{"compound": "La2Ni3Si2", "space_group": "C2/m", "method": "r2SCAN+rVV10", "E_f [eV atom⁻¹]": -0.61}
{"compound": "Au4AgZn2Al", "space_group": "R-3m", "system": "neutral Zn on the Ag site (Zn_{Ag}), 32-atom host supercell, chemical potentials taken from the elemental phases", "method": "BEEF-vdW", "remark": "doubtful: it includes the strain energy of another functional's geometry", "E_form [eV]": -0.32}
{"compound": "Mg4LaZn", "space_group": "Pmma", "system": "neutral Mg on the Zn site (Mg_{Zn}), calculated in a cell of 24 atoms", "method": "r2SCAN", "average nearest-neighbor outward relaxation at the defect site [Å]": 0.103, "maximum host-atom displacement Δr_max [Å]": 0.158}
{"compound": "Hf2Ti3VN6", "space_group": "Pm", "system": "N-site F (F_{N}) (next to 2 Hf, 2 Ti and 2 V), site fraction 1/12", "method": "HSEsol", "net spin magnetic moment per cell [Bohr magnetons]": 3.56, "max. atomic spin moment m_s [Bohr magnetons]": 1.988}